Simulation summary

[r²SCAN] Na2RhF5 (Cmcm): energy spacing of the two uppermost valence bands = 0.00 eV
[r²SCAN+rVV10 shifted to the HSE06 gap] LiBiGe3Te5 (R3m): refractive index at 589 nm (E ⊥ c) = 6.01, n (E ∥ c, λ = 589 nm) = 7.05
[r²SCAN] SrMnFeC2 (I-4m2): logarithmic derivative of the magnetic moment with respect to volume = 1.65, bulk modulus B = 94.0 GPa
[r²SCAN] Ca2Rh4CuSb3 (P-4m2): real part of the dielectric constant at a wavelength of 633 nm = -3.5, imaginary permittivity ε″ at 633 nm = 13
[r²SCAN shifted to the HSE06 gap] Li2LaCeS4 (P2/m): n(589 nm) for E ⊥ bc = 2.15, refractive index at 589 nm for light polarized along b = 2.26, n (E ∥ c, λ = 589 nm) = 2.26
[r²SCAN] Ba2Cu3 (R-3m): real part of the dielectric constant at a wavelength of 633 nm = -3.1, imaginary permittivity ε″ at 633 nm = 8.9
[r²SCAN shifted to the HSE06 gap] Ca2ScSbO6 (P21/m): principal index of refraction at λ = 589 nm with vibration direction 3° from c = 1.94, n(589 nm) nearly ⊥ bc = 1.94, refractive index at 589 nm for light polarized along b = 1.96
[r²SCAN] RhPd2Ag (R-3m): main component V_zz of the EFG tensor at Rh = 0.62 ×10²¹ V/m², (V_xx − V_yy)/V_zz at the Rh site = 0.00, main component V_zz of the EFG tensor at Pd = 1.27 ×10²¹ V/m², (V_xx − V_yy)/V_zz at the Pd site = 0.00, Pd quadrupolar coupling constant C_Q (absolute value) = 20.3 MHz, maximum palladium nuclear quadrupole resonance (NQR) frequency = 6.10 MHz